First-principles data

At the r2SCAN+rVV10 level, a film of Ca(100) (Fm-3m) on NiAl(110) (Pm-3m) shows a W_sep of 1.82 J/m², a shortest nearest-neighbour distance across the interface of 2.68 angstrom and a Φ(Ca) − Φ(NiAl) of -2.01 eV.
According to r2SCAN+rVV10, a film of TaMoN(001) (P4/nmm) on NbN(100) (Fm-3m) has a W_sep of 3.55 J/m², a shortest nearest-neighbour distance across the interface of 2.23 angstrom and a Φ(TaMoN) − Φ(NbN) of -0.501 eV.
At the r2SCAN+rVV10 level, Fm-3m ThN(100) on P4132 Nb3Al2C(100) shows a W_sep of 2.65 J/m², a shortest nearest-neighbour distance across the interface of 1.88 angstrom and a Φ(ThN) − Φ(Nb3Al2C) of -1.29 eV.
According to r2SCAN+rVV10, a film of TaC(100) (Fm-3m) on LaZn5(10-10) (P6/mmm) has a W_sep of 1.73 J/m², a shortest nearest-neighbour distance across the interface of 2.04 angstrom and a Φ(TaC) − Φ(LaZn5) of -0.613 eV.
At the r2SCAN+rVV10 level, Fm-3m Ag(111) on R-3c Ga2O3(0001) (remark: this method failed a lab check: work of separation) shows a W_sep of 1.14 J/m².
According to r2SCAN+rVV10, a film of TiSe2(0001) (P-3m1) on BaTe(100) (Fm-3m) (remark: this method failed a lab check: work of separation) has a W_sep of 0.410 J/m².
At the r2SCAN+rVV10 level, a film of Ba2ZnO3(001) (C2/c) on SnSe(100) (Pnma) shows a W_sep of 0.659 J/m², a shortest nearest-neighbour distance across the interface of 2.10 angstrom and a dipole-induced potential shift at the interface of -1.64 eV.
According to r2SCAN+rVV10, a film of SrF2(111) (Fm-3m) on Al2O3(01-12) (R-3c), coincidence cell 2 has a W_sep of 1.35 J/m², a shortest nearest-neighbour distance across the interface of 1.75 angstrom and a dipole-induced potential shift at the interface of -1.58 eV.
According to r2SCAN+rVV10, Fm-3m Al(110) on Fd-3m MgAl2O4(110) (remark: this method failed a lab check: work of separation) has a W_sep of 1.48 J/m².
According to r2SCAN+rVV10, a film of ZrB12(110) (Fm-3m) on MgSiN2(010) (Pna2_1) (remark: this method failed a lab check: work of separation) has a W_sep of 3.04 J/m².
At the r2SCAN+rVV10 level, a film of MgO(100) (Fm-3m) on LaOBr(001) (P4/nmm), coincidence cell 2 shows a W_sep of 0.258 J/m², a shortest nearest-neighbour distance across the interface of 3.19 angstrom and a dipole-induced potential shift at the interface of 0.0522 eV.
According to r2SCAN+rVV10, a film of SrGa2Te4(010) (Cccm) on RbLaO2(0001) (R-3m) has a W_sep of 1.19 J/m², a shortest nearest-neighbour distance across the interface of 2.44 angstrom and a dipole-induced potential shift at the interface of 3.11 eV.
At the r2SCAN+rVV10 level, a film of W(110) (Im-3m) on Ca2Al2O5(010) (Ima2) (remark: this method failed a lab check: work of separation) shows a W_sep of 1.89 J/m².
At the r2SCAN+rVV10 level, a film of GeSe(100) (Pnma) on CuGaO2(01-12) (R-3m) shows a W_sep of 0.543 J/m², a shortest nearest-neighbour distance across the interface of 2.75 angstrom and a dipole-induced potential shift at the interface of -0.192 eV.
According to r2SCAN+rVV10, a film of Pt2Si3(0001) (P6_3/mmc) on CoSi2(111) (Fm-3m) has a W_sep of 3.90 J/m², a shortest nearest-neighbour distance across the interface of 2.21 angstrom and a Φ(Pt2Si3) − Φ(CoSi2) of -1.38 eV.
According to r2SCAN+rVV10, Fm-3m CdO(100) on C2/c BiO2(11-1) has a W_sep of 0.693 J/m², a shortest nearest-neighbour distance across the interface of 2.26 angstrom and a dipole-induced potential shift at the interface of -0.254 eV.
At the r2SCAN+rVV10 level, Pnma YAlO3(110) on Cmce Bi2TeO6(110) shows a W_sep of 2.30 J/m², a shortest nearest-neighbour distance across the interface of 1.91 angstrom and a dipole-induced potential shift at the interface of -0.354 eV.
At the r2SCAN+rVV10 level, a film of TiSi2(111) (Fddd) on SnO2(110) (P4_2/mnm) (remark: this method failed a lab check: work of separation) shows a W_sep of 1.54 J/m².
At the r2SCAN+rVV10 level, P63/mmc TaS2(0001) on Cmcm NiB(010) shows a W_sep of 1.40 J/m², a shortest nearest-neighbour distance across the interface of 2.21 angstrom and a Φ(TaS2) − Φ(NiB) of 1.00 eV.
According to r2SCAN+rVV10, F-43m InAs(110) on P3121 Te(10-10), fit 2 has a W_sep of 0.258 J/m², a shortest nearest-neighbour distance across the interface of 2.79 angstrom and a dipole-induced potential shift at the interface of -0.157 eV.
According to r2SCAN+rVV10, a film of KCl(100) (Fm-3m) on CsS(011) (Immm) has a W_sep of 0.195 J/m², a shortest nearest-neighbour distance across the interface of 3.38 angstrom and a dipole-induced potential shift at the interface of 0.613 eV.
At the r2SCAN+rVV10 level, Fm-3m SrO(100) on P42/nmc HfO2(001), fit 2 shows a W_sep of 0.906 J/m², a shortest nearest-neighbour distance across the interface of 1.97 angstrom and a dipole-induced potential shift at the interface of -1.82 eV.
According to r2SCAN+rVV10, Fm-3m TiN(100) on P63/mmc V2AlC(0001), fit 2 has a W_sep of 3.07 J/m², a shortest nearest-neighbour distance across the interface of 2.07 angstrom and a Φ(TiN) − Φ(V2AlC) of -2.08 eV.
At the r2SCAN+rVV10 level, Fm-3m MgS(100) on F-43m GaP(110) shows a W_sep of 0.675 J/m², a shortest nearest-neighbour distance across the interface of 2.56 angstrom and a dipole-induced potential shift at the interface of -1.21 eV.